Computed values

1. Ir2NiGa in Fm-3m, Ru substituting for Ir, 1 in 16: PBEsol substitution energy 0.12 eV
2. Ge1 Si7 Sn4 in No. 1, Bi_{Sn} (site 2 of 4), 1 in 12: r²SCAN substitution energy 0.87 eV
3. ordered Sn₀.₃₇₅Ge₀.₃₇₅Si₀.₂₅ in No. 25, Ga_{Sn} (next to 4 Si), 1 in 12: HSE06 substitution energy -0.13 eV
4. Ag5 Au7 in No. 12, Pd_{Ag} (next to 5 Ag and 7 Au), 1 in 15: r²SCAN+rVV10+SOC (remark: doubtful: it includes the strain energy of another functional's geometry) substitution energy -0.17 eV
5. Co1 V7 in No. 229, Mo_{V} (next to 8 V), 1 in 28: r²SCAN+rVV10 substitution energy -0.25 eV
6. Hf5 N6 Ti1 in No. 187, substitutional vanadium on the Ti site, 1 in 4: HSE06 substitution energy 1.82 eV
7. Sc3HfC2S2 in P3m1, P substituting for S (next to 3 Hf and 3 Sc), 1 in 8: PBEsol substitution energy 1.48 eV
8. Ni3Si in P63/mmc, Al substituting for Ni, 1 in 18: HSE06 substitution energy -1.01 eV
9. YZnSn in P63/mmc, Bi substituting for Sn, 1 in 12: HSE06 substitution energy 0.41 eV
10. L12-ordered CoPt₃, Ti_{Co}, 1 in 8: LDA (remark: doubtful: it includes the strain energy of another functional's geometry) substitution energy -3.23 eV
11. Mg1 Mn2 Pd5 in No. 12, Zn_{Pd} (next to 2 Mg, 4 Mn and 6 Pd), 1 in 20: MACE-MPA-0 (machine-learned potential) substitution energy 0.10 eV
12. hexagonal chromium disilicide, Ca_{Cr}, 1 in 9: PBEsol (remark: doubtful) substitution energy 4.33 eV
13. As2 Cs2 Li1 Na3 in No. 6, K_{Na} (next to 3 As, 1 Li and 2 Na), 1 in 12: PBEsol substitution energy 0.25 eV
14. Cu2 S3 Se1 Sn1 Zn1 in No. 1, Te_{S} (site 2 of 3), 1 in 12: PBEsol substitution energy 0.90 eV
15. Mg1 O8 Sn2 Zn3 in No. 12, F_{O} (next to 1 Mg, 2 Sn and 1 Zn), 1 in 16: r²SCAN+D3(BJ) (remark: doubtful: it includes the strain energy of another functional's geometry) substitution energy 0.94 eV
16. Cs1 Rb1 Te3 in No. 9, Se_{Te} (5-fold site), 1 in 18: PET-OMat-S (machine-learned potential) substitution energy 0.07 eV
17. Ca2 Ga4 Si1 Zn3 in No. 21, Sn_{Ga} (site 3 of 3), 1 in 12: AM05 (remark: doubtful: it includes the strain energy of another functional's geometry) substitution energy 0.71 eV
18. In₃SbTe₂ (IST) in No. 12, Se_{Te}, 1 in 10: PBEsol substitution energy -0.27 eV
19. Ac1 N4 P1 Zn2 in No. 121, C_{N}, 1 in 16: PBEsol (remark: doubtful) substitution energy 3.16 eV
20. Ga3 Ge2 O14 Sr3 Ta1 in No. 150, Fe_{Ge}, 1 in 4: TM (remark: doubtful: it includes the strain energy of another functional's geometry) substitution energy 2.84 eV
21. Ca1 Pd1 Rh1 Y1 in No. 216, Au_{Pd}, 1 in 8: optB88-vdW (remark: doubtful: it includes the strain energy of another functional's geometry) substitution energy -0.18 eV
22. Sr4GaBi in C2/c, Ge substituting for Bi, 1 in 4: r²SCAN substitution energy 1.08 eV
23. ordered ZnS₀.₄Se₀.₆ in No. 8, P_{Se} (site 2 of 3), 1 in 9: WC (remark: doubtful: it includes the strain energy of another functional's geometry) substitution energy 1.85 eV
24. Hf1 Mo1 Ni6 in No. 187, Co_{Ni} (site 1 of 2), 1 in 18: HSE06 substitution energy 0.89 eV